Computed values

formula & symmetry & case & method & remark & result \\
\hline
orthorhombic Pca2₁ Hf$_{0.5}$Zr$_{0.5}$O$_2$ & - & (011) layer biaxially strained by -3%, one Hf$_{16}$Zr$_{16}$O$_{64}$ quasirandom cell, no configurational averaging & HSE06 on r2SCAN+rVV10 geometries & not checked against measurements & calculated bandgap 5.65 eV \\
clean W(110) & - & H2O adsorbed on a full inhibitor layer of butanethiol (bound by BuSH → C4H9* + S* + ½ H2; 2.7 per nm²), 1.48 nm² supercell & r2SCAN+rVV10 & this method missed its lab check on layers' densities and losses; includes a rearrangement of the surface & molecular adsorption energy (negative if bound) -0.50 eV \\
HN(CH3)2 adsorbed on Si-terminated Mo5Si3(110) & - & - & rev-vdW-DF2 & this method missed its lab check on binding energies & harmonic ΔG$_{ads}$ at 200 °C, 10 Pa 0.23 eV; harmonic ΔG$_{ads}$ at 300 °C, 10 Pa 0.49 eV; harmonic ΔG$_{ads}$ at 400 °C, 10 Pa 0.75 eV \\
the Li vacancy on Li-terminated L12 Al3Li(100) & - & top atoms shifted to the lowest form found in the cut's own cell & PBEsol + transition-state theory with r2SCAN vibrations & the same calculation in r2SCAN missed its lab check on pure metals' adatoms; its lowest form is Al vacancy plus Al on Li's site; this form of the face wouldn't be stable in equilibrium & log10 of the defect diffusivity in cm²/s at 300 °C -6.3; base-10 logarithm of the surface mass-transport coefficient δD in cm³ s⁻¹ at 100 °C, stoichiometric material -19.9; base-10 logarithm of the surface mass-transport coefficient δD in cm³ s⁻¹ at 300 °C, stoichiometric material -16.3; base-10 logarithm of the surface mass-transport coefficient δD in cm³ s⁻¹ at 400 °C, stoichiometric material -15.3 \\
diamond cubic silicon & Fd-3m, no. 227 & chlorine interstitial defect complexed with antimony at a substitutional site, net charge 0 e & r2SCAN & such values missed their lab check; one k-point can split like atoms by about 0.3 eV; the frozen core may make Si's shifts 10 to 20% too large & initial-state Si 2p core-level shift ΔE$_B$ with respect to the perfect crystal for the atom at 2.5 Å from the defect centre -0.01 eV; initial-state Si 2p core-level shift ΔE$_B$ with respect to the perfect crystal for the atom at 2.7 Å from the defect centre -0.02 eV; initial-state Si 2p core-level shift ΔE$_B$ with respect to the perfect crystal for the atom at 2.8 Å from the defect centre 0.01 eV; initial-state Si 2p core-level shift ΔE$_B$ with respect to the perfect crystal for the atom at 3.2 Å from the defect centre 0.42 eV; initial-state Si 2p core-level shift ΔE$_B$ with respect to the perfect crystal for the atom at 3.6 Å from the defect centre 0.08 eV; initial-state Si 2p core-level shift ΔE$_B$ with respect to the perfect crystal for the atom at 3.9 Å from the defect centre -0.05 eV \\
aqueous cleavage of the Si-H bond of Si(SiH3)3-H (a cluster model of silicon) by HF with H3O⁺ & - & extra explicit H2O: 3, etchant: 1 mol/L, preassociated, pathway: direct, no adduct & ωB97M-V/SMD//B3LYP-D4 & this method missed its lab check & gas-phase electronic contribution to the activation free energy at 25 °C 66.2 kJ mol⁻¹; continuum solvation correction ΔΔG_solv to the free-energy barrier at 25 °C -8.2 kJ mol⁻¹; zero-point vibrational energy (ZPVE) contribution to the Gibbs energy of activation at 25 °C 1.5 kJ mol⁻¹; thermal enthalpy part of the Gibbs energy barrier at 25 °C 0.9 kJ mol⁻¹; entropic component of the activation free energy (−TΔS, 25 °C) 53.2 kJ mol⁻¹ \\
Ge–H cleavage of GeH$_2$(GeH$_3$)-H by OH⁻ (germanium cluster model, aqueous) & - & 3 more waters included explicitly, 1 mol dm⁻³ etchant, proceeds directly with no adduct & ωB97M-V/C-PCM//B3LYP-D4 & this method missed its lab check; rough, as its top isn't a saddle; ωB97M-V's barriers for Ge and SiGe are far above those from measured etch rates & activation free energy at 25 °C (largest rise from the reactants or any earlier minimum) 121.9 kJ mol⁻¹; log10 k (Eyring, per bond, k in s⁻¹, 25 °C, 1 M etchant) -8.6 \\
fluorinated wurtzite ZnO(10-10) with 11.9 F/nm² & - & reaction Zn* + F* + Al(CH3)3(g) → Zn(CH3)* + AlF(CH3)2(g) at a top Zn atom (originally bonded to 4 F and 1 O), 1.34 nm² surface cell & RPBE//r2SCAN+rVV10 & not checked against measurements; the surface is metastable, as it has a lower form & ΔE of ligand uptake -0.80 eV \\
amorphous In-Ga-Zn oxide (In:Ga:Zn = 2:1:1) & - & In atom (bonded to 5 O at 2.03 to 2.34 Å), defect-free, quenched sample 6 & LAK on r2SCAN geometries & such values missed their lab check, which had only other elements; a learned potential made the glass & C_Q(¹¹⁵In) -337 MHz \\
aqueous [B(OH)3-F]⁻ & - & before the bond indicated by the dash is attacked & B3LYP-D4/C-PCM & - & B–F_LG distance (LG: leaving group) 1.479 Å \\
amorphous InGaZnO$_4$ generated with a cooling rate of 270 K/ps & - & Zn atom (with a share of the trapped electrons; neighbours O at 1.92, 1.93 and 2.03 Å; nearest metal In at 2.65 Å; 4.23 Å from the defect) at interstitial H (charge -1; as a hydroxyl; nearest metals Ga at 2.5 Å, Zn at 2.6 Å, Zn at 2.7 Å, In at 2.7 Å and Zn at 2.8 Å) & r2SCAN & such values missed their lab check; a learned potential made the glass; it may ionize in a larger cell; metals trap two of the electrons, and in HSE06 such forms are almost never as stable as charge +1; includes a lasting rearrangement of the glass & C_Q(⁶⁷Zn) -25.0 MHz; quadrupolar asymmetry 0.44 \\
amorphous In-Ga-O with In:Ga = 1:5 & - & Ga atom (bonded to 4 O; 3.89 Å from the defect) at an O vacancy holding one H (charge +1; as H on metal; the missing O was bonded to 3 Ga; nearest metals Ga at 2.0 Å, Ga at 2.2 Å, Ga at 2.7 Å, Ga at 3.0 Å and Ga at 3.3 Å) & LAK on r2SCAN geometries & such values missed their lab check; a learned potential made the glass; includes a lasting rearrangement of the glass & ⁷¹Ga quadrupole coupling constant (C_Q) 19.0 MHz \\
reaction H2* → 2 H* on Ru(0001) precovered with 1.9 dmpd per nm² & - & 1.59 nm² cell, dmpd: 2,4-dimethylpentadienyl & optB88-vdW//rev-vdW-DF2 & not checked against measurements; an adsorbed state may be short-lived & ΔE of reaction with adsorbates at infinite separation -0.66 eV \\
Al substituting for W at the (211) twin boundary in C11b WSi$_2$ & - & W-site substitution, d = 1.6 Å from the GB plane, GB area per solute 0.85 nm² & r2SCAN & not checked against measurements & segregation energy E$_{seg}$ (zero: solute substituting in bulk WSi$_2$, negative: bound) -1.54 eV \\
nickel monoaluminide & Pm-3m, no. 221 & freestanding (111) thin film (t = 1.07 nm), 13 atomic layers, Al-terminated on both sides, ordered N adlayer of 7.1 atoms/nm² on the top surface & PBEsol on rescaled r2SCAN geometries & - & Fermi-level DOS normalized per conductor atom 0.455 states/(eV atom) \\
reaction Mo((CH3)3CN)2(C2H5)Cl* → Mo((CH3)3CN)2(C2H4)Cl* + H* on Mo(110) & - & - & harmonic transition-state theory on RPBE//rev-vdW-DF2 & - & log10 k$_b$ (s⁻¹ per site, unit coverages) at 300 °C 3.3 \\
AlH adsorbed on the (100) facet of RuAl with Al as the terminating layer & - & - & RPBE//rev-vdW-DF2 & the same calculation in rev-vdW-DF2 missed its lab check & E$_{form}$ (ref. Al(s), H$_2$(g)) 0.31 eV \\
MgO & Fm-3m & interstitial H next to interstitial H, charge 0 & r2SCAN & such values missed their lab check & initial-state O 1s core-level shift ΔE$_B$ with respect to the perfect crystal for the atom at 1.6 Å from the defect centre -0.24 eV; initial-state O 1s core-level shift (CLS) in binding energy vs. pristine bulk, mean over 3 atoms 2.4 Å from the defect centre -0.20 eV; initial-state O 1s core-level shift (CLS) in binding energy vs. pristine bulk, mean over 3 atoms 3.1 Å from the defect centre 0.10 eV; initial-state O 1s core-level shift (CLS) in binding energy vs. pristine bulk, mean over 2 atoms 4.0 Å from the defect centre -0.22 eV \\
AlN in the flat-layer P6_3/mmc-type hexagonal structure (planarity imposed), with Mg on 12.5% and Sn on 12.5% of cation sites & - & fully relaxed, single Al$_{36}$Mg$_6$Sn$_6$N$_{48}$ SQS & HSE06 on r2SCAN+rVV10 geometries & not checked against measurements & energy above the wurtzite phase 215.3 meV per formula unit \\
niobium & Im-3m, no. 229 & migration of a substitutional Zn impurity atom into a neighboring V_Nb, d = 2.86 Å, Δ(x, y, z) = (0.5, 0.5, 0.5) in fractional coordinates & RPBE + a wind-force scattering model & the same calculation in r2SCAN missed its lab check; its sign is often wrong in transition metals & wind effective valence times resistivity, K, with the current parallel to the atomic jump (negative sign for a wind force along the electron flow) 51 micro-ohm cm \\
an isolated pair of neutral Co and Sn atoms & - & lowest electronic state found, spin-unrestricted & scalar-relativistic r2SCAN & - & ⟨S²⟩ value at R = 0.7 Å 3.76; ⟨S²⟩ value at R = 0.8 Å 3.76; ⟨S²⟩ value at R = 0.9 Å 3.76; ⟨S²⟩ value at R = 1 Å 3.77; ⟨S²⟩ value at R = 1.1 Å 3.77; ⟨S²⟩ value at R = 1.2 Å 0.83 \\
(100) face of ZnCl$_2$ in the δ phase & - & reaction Zn* + 2 Cl* + 2 PMe3(g) → Zn vacancy + ZnCl2(PMe3)2(g) at a top Zn atom (originally bonded to 4 Cl), 1.82 nm² surface cell & rev-vdW-DF2//r2SCAN+rVV10 & not checked against measurements & overall reaction energy, normalized per atom removed 0.32 eV \\
4H-SiC & P63mc & Ag on Si's site, on the hexagonal site of Si, net spin 1 μB at charge -2 and 0 μB at charge -3, in a metastable form at charge -3 & r2SCAN & this method missed its lab check & trap level E$_t$ − E$_v$ (−3/−2) 2.22 eV; trap depth E$_c$ − E$_t$ (−3/−2) 0.38 eV \\
gas-phase reaction La(iPrCp)3 + HF → La(iPrCp)2F + iPrCpH & - & - & transition-state theory on ωB97M(2)//PBE0-D3(BJ) & not checked against measurements; the saddle lies below the separated products; the reactants first form a complex; the barrier from the reactants' complex may be much higher & log10 of the pseudo-first-order rate constant in s⁻¹ at 100 Pa of co-reactant and 200 °C 4.1; log10 of the pseudo-first-order rate constant in s⁻¹ at 100 Pa of co-reactant and 300 °C 3.9; log10 of the pseudo-first-order rate constant in s⁻¹ at 100 Pa of co-reactant and 400 °C 3.7 \\